When tetragonal PdHg(101) on orthorhombic RuSb2(110), coincidence cell 2 is calculated with r2SCAN+rVV10 (remark: this method failed a lab check: work of separation), the work of separation is 1.34 J/m².
When R-3m RbPrSe2(0001) on P-43m Cu3VSe4(110), fit 2 is calculated with r2SCAN+rVV10, the work of separation is 0.970 J/m², the shortest distance across is 2.30 Å and the interface dipole is -2.82 eV.
When a tetragonal InGaP2(001) [zincblende (100)]/tetragonal Ca2ZnN2(001) heterostructure is calculated with r2SCAN+rVV10 with HSE06 band edges, the valence offset (film less substrate) is 0.129 eV and the conduction offset (film less substrate) is 0.311 eV.
We ran r2SCAN+rVV10 on cubic ScN(100) on hexagonal MoTe2(0001) and found that its work of separation is 0.543 J/m², its shortest distance across is 3.23 Å and its interface dipole is -0.384 eV.
When trigonal ZrS2(0001) on tetragonal MgAs4(100) is calculated with r2SCAN+rVV10, the work of separation is 0.286 J/m², the shortest distance across is 2.44 Å and the interface dipole is 0.861 eV.
We ran r2SCAN+rVV10 on monoclinic SrGa4O7(100) on tetragonal SnO2(101) and found that its work of separation is 2.33 J/m², its shortest distance across is 1.85 Å and its interface dipole is 0.442 eV.
We ran r2SCAN+rVV10 with HSE06 band edges on the interface between Cr(110) and polar orthorhombic hafnia-type ZrO2(110) and found that its electron barrier is 1.36 eV.
We ran r2SCAN+rVV10 on ML SnSe in contact with Ta(110) (remark: the sheet didn't stay whole) and found that its unrelaxed work of separation is 4.19 J/m², its spacing is 2.36 Å, its work function of the contact is 4.91 eV and its change of vacuum level on adding the sheet is -0.413 eV.
We ran r2SCAN+rVV10 with HSE06 band edges on P42/mnm SnO2(100) on R-3m TlBiTe2(10-14) and found that its valence offset (film less substrate) is -3.13 eV and its conduction offset (film less substrate) is -0.474 eV.
When monolayer MoTe2 on Ir(100) is calculated with r2SCAN+rVV10 with HSE06 band edges (remark: this method failed a lab check: a barrier's change between two contacts, against spectra), the electron barrier is 0.785 eV and the hole barrier is 0.591 eV.
We ran r2SCAN+rVV10 on A15 W(110) on tetragonal InGaAs2(100) [zincblende (110)] and found that its shortest distance across is 2.52 Å and its interface dipole is -0.662 eV.
We ran r2SCAN+rVV10 on H-phase Ti2AlN(0001) on hexagonal Ti(0001) and found that its work of separation is 4.97 J/m², its shortest distance across is 2.89 Å and its contact potential is 0.188 eV.